Calculated properties

Compound & Space group & Method & Calculated minimum vertical band gap [eV] \\
\hline
CSiO4 & Cmmm & GW (G₀W₀@PBE) & 3.470 \\